Calculated properties

Hf₃V₃N (hafnium vanadium nitride) in Fd3̄m, (100) face; r2SCAN+rVV10; specific surface energy 2.58 J/m2
Mg₁₈Hg₁₇MnS₃₆ (magnesium mercury manganese sulfide) in C2; r2SCANh (remark: the magnetic order is undecided); magnetization M 0.07 μ_B/atom
α-SrAl₂O₄, nickel interstitial; DFT (r2SCAN); binding energy Eb of one inserted Ni atom -3.02 eV; effective volume of one added nickel atom 7.3 Å3; change in the cell's net magnetic moment due to a single nickel interstitial 0.00 Bohr magnetons
Sr₂Zn₅Si₃ (strontium zinc silicide) in P4mm, (101) face; DFT (r2SCAN) (remark: on the second side of (101), N next to Sr, H to Si and Sr); activation barrier Ea for dissociative adsorption of NH₃(g) calculated with the r2SCAN functional 0.10 eV; energy barrier for NH₃ dissociation from the molecularly adsorbed state (r²SCAN) 0.91 eV; transition-state energy ETS for dissociative adsorption of NH₃ (r²SCAN) 0.097 eV